First-principles data

formula, case, method, remark, transition level above valence band of Si (+2/+1) [eV], transition level above valence band of Si (+1/0) [eV]
"near-interface V_Si in the Si(001)/SiO₂ system, interface model 3", "d = 7.6 Å into Si from interface 1, 4 bonded Si neighbours", TASK, one site in one model; one charge is only metastable; the same calculation in HSE06 missed its lab check, -0.48, -0.05